First-principles data

crystal	case	method	remark	infrared intensity per cell for polarization perpendicular to the surface [km/mol]
amorphous SiO2 with 4.1 OH per nm²	band of the bend of OH bonded to Si (mixed with the Si-O stretch of OH bonded to Si; the lower in wavenumber of 2 such; one mode per cell) at the reacting site before the step O-H* + O-SiH3* → (O)2SiH2* + H2 (earlier: SiH3(NiPr2) binds at O-H and loses NiPr2 as HNiPr2), 1.5 nm² cell	rev-vdW-DF2	not checked against measurements; one small patch, and a learned potential made the glass	160
Si(100)-(2×1) with the dangling bond of each dimer atom saturated by H	band of the bend of SiH bonded to three Si (4 modes per cell) at the reacting site before the step Si-H* + SiMe3Cl → Si-SiMe3* + HCl, 1.2 nm² cell	r2SCAN+rVV10	not checked against measurements	0.5
β-Si3N4(0001) with 6.0 NH2/nm² and 6.0 NH/nm²	band of the wag of NH2 bonded to Hf and Si (mixed with the twist of NH2 bonded to Hf and Si; the 2nd highest in wavenumber of 4 such; one mode per cell) at the reacting site after the step N-H* + HfBr4 → N-HfBr3* + HBr, 1.5 nm² cell	r2SCAN+rVV10	not checked against measurements; the product may have lower forms	1.5
clean Ru(0001)	band of the in-plane vibration of H bonded to three Ru (the 2nd highest in wavenumber of 3 such; one mode per cell) at the reacting site after the step SiH2Cl* → SiH2* + Cl* (earlier: SiH2Cl2 dissociates at its bond to Cl), 1.0 nm² cell	DFT-PBEsol	not checked against measurements; two H had left the Si atom beforehand, which the equation doesn't show; the product may have lower forms	0.1